Calculated properties

We ran DD-RSH-CAM on tungsten on the tantalum site (W_Ta) in B-Ta2O5 and found that its distance from the W atom to its nearest neighbour, O (charge -2) is 1.97 Å, its displacement of the W atom from the lattice site (charge -2) is 0.13 Å, its distance from the W atom to its nearest neighbour, O (charge -3) is 1.98 Å and its displacement of the W atom from the lattice site (charge -3) is 0.28 Å.
When tungsten on the zirconium site (W_Zr) in m-ZrO2 is calculated with DD-RSH-CAM, the distance from the W atom to its nearest neighbour, O (charge +2) is 1.83 Å, the displacement of the W atom from the lattice site (charge +2) is 0.04 Å, the distance from the W atom to its nearest neighbour, O (charge +1) is 1.90 Å, the displacement of the W atom from the lattice site (charge +1) is 0.04 Å, the distance from the W atom to its nearest neighbour, O (charge 0) is 2.02 Å and the displacement of the W atom from the lattice site (charge 0) is 0.05 Å.
We ran r2SCAN meta-GGA on tungsten on the titanium site (W_Ti) in ordered PbZr0.5Ti0.5O3 in R3m and found that its distance from the W atom to its nearest neighbour, O (charge +2) is 1.86 Å, its displacement of the W atom from the lattice site (charge +2) is 0.04 Å, its distance from the W atom to its nearest neighbour, O (charge +1) is 1.85 Å, its displacement of the W atom from the lattice site (charge +1) is 0.06 Å, its distance from the W atom to its nearest neighbour, O (charge 0) is 1.96 Å and its displacement of the W atom from the lattice site (charge 0) is 0.07 Å.
When W on Hf's site in HfZrO4 in P21 (an ordered alloy) is calculated with HSE06 hybrid DFT, the distance from the W atom to its nearest neighbour, O (charge +2) is 1.81 Å, the displacement of the W atom from the lattice site (charge +2) is 0.03 Å, the distance from the W atom to its nearest neighbour, O (charge +1) is 1.93 Å, the displacement of the W atom from the lattice site (charge +1) is 0.03 Å, the distance from the W atom to its nearest neighbour, O (charge 0) is 2.04 Å and the displacement of the W atom from the lattice site (charge 0) is 0.05 Å.
When interstitial W in alpha-quartz GeO2 in P3121 is calculated with DD-RSH-CAM (remark: this charge state isn't settled), the distance from the W atom to its nearest neighbour, O (charge +5) is 1.80 Å, the distance from the W atom to its nearest neighbour, O (charge +4) is 1.67 Å and the distance from the W atom to its nearest neighbour, O (charge +2) is 1.73 Å.
When W on La's site in hexagonal La2O3 in P-3m1 is calculated with HSE06 hybrid DFT, the distance from the W atom to its nearest neighbour, O (charge +3) is 1.92 Å, the displacement of the W atom from the lattice site (charge +3) is 0.23 Å, the distance from the W atom to its nearest neighbour, O (charge +2) is 1.91 Å, the displacement of the W atom from the lattice site (charge +2) is 0.24 Å, the distance from the W atom to its nearest neighbour, O (charge 0) is 1.87 Å and the displacement of the W atom from the lattice site (charge 0) is 0.96 Å.
When a tungsten interstitial (W_i) in paratellurite (TeO2) is calculated with HSE06 hybrid DFT (remark: this charge state isn't settled), the distance from the W atom to its nearest neighbour, O (charge +5) is 1.77 Å, the distance from the W atom to its nearest neighbour, O (charge +4) is 1.75 Å, the distance from the W atom to its nearest neighbour, O (charge +3) is 1.79 Å and the distance from the W atom to its nearest neighbour, O (charge 0) is 1.80 Å.
When a tungsten interstitial (W_i) in hafnon (HfSiO4) is calculated with DD-RSH-CAM, the distance from the W atom to its nearest neighbour, O (charge +6) is 1.73 Å, the distance from the W atom to its nearest neighbour, O (charge +5) is 1.73 Å, the distance from the W atom to its nearest neighbour, O (charge +3) is 2.01 Å, the distance from the W atom to its nearest neighbour, O (charge +2) is 2.07 Å, the distance from the W atom to its nearest neighbour, O (charge +1) is 2.13 Å and the distance from the W atom to its nearest neighbour, O (charge 0) is 2.15 Å.
We ran r2SCAN meta-GGA on a tungsten interstitial (W_i) in rutile TiO2 (remark: this charge state isn't settled) and found that its distance from the W atom to its nearest neighbour, O (charge +1) is 2.04 Å and its distance from the W atom to its nearest neighbour, O (charge 0) is 2.04 Å.
When a tungsten interstitial (W_i) in dysprosium oxide Dy2O3 in Ia-3 is calculated with DD-RSH-CAM, the distance from the W atom to its nearest neighbour, O (charge 0) is 2.27 Å.
We ran r2SCAN meta-GGA on a tungsten interstitial (W_i) in monoclinic HfO2 (remark: this charge state isn't settled) and found that its distance from the W atom to its nearest neighbour, O (charge +4) is 1.87 Å.
We ran HSE06 hybrid DFT on a tungsten interstitial (W_i) in rhombohedral YOF in R-3m (remark: this charge state isn't settled) and found that its distance from the W atom to its nearest neighbour, O (charge +6) is 1.90 Å, its distance from the W atom to its nearest neighbour, O (charge +5) is 1.90 Å, its distance from the W atom to its nearest neighbour, O (charge +4) is 2.05 Å, its distance from the W atom to its nearest neighbour, O (charge +3) is 2.17 Å, its distance from the W atom to its nearest neighbour, O (charge +2) is 2.22 Å and its distance from the W atom to its nearest neighbour, O (charge +1) is 2.22 Å.
When interstitial W in Si2ON2 in Cmc21 is calculated with HSE06 hybrid DFT, the distance from the W atom to its nearest neighbour, O (charge +3) is 2.13 Å, the distance from the W atom to its nearest neighbour, O (charge +2) is 2.19 Å, the distance from the W atom to its nearest neighbour, N (charge +1) is 2.19 Å, the distance from the W atom to its nearest neighbour, N (charge 0) is 2.19 Å, the distance from the W atom to its nearest neighbour, N (charge -1) is 2.20 Å and the distance from the W atom to its nearest neighbour, N (charge -2) is 2.17 Å.